Simulation summary

Compound	Space group	Case	Functional	Surface energy [J/m²]
monoclinic Pb1 Se8 Si2 Y2	Cc, no. 9	(31$\bar{1}$) surface	r2SCAN+rVV10	0.40